DFT results

Compound & Space group & Method & Remark & Formation enthalpy [eV atom⁻¹] \\
\hline
CaPd4In2 & I4/mcm & DFT (PBEsol) & - & -0.6 \\
hexagonal Sc$_{6}$WSb$_{2}$ & P-62m & r2SCAN meta-GGA & - & -0.6 \\
Mn2Zr2CGe2 & I4/mmm & HSE06 hybrid DFT & doubtful: it includes the strain energy of another functional's geometry & -0.5 \\
La2Rh2Ga & Cmce & SOGGA & doubtful: it includes the strain energy of another functional's geometry & -0.7 \\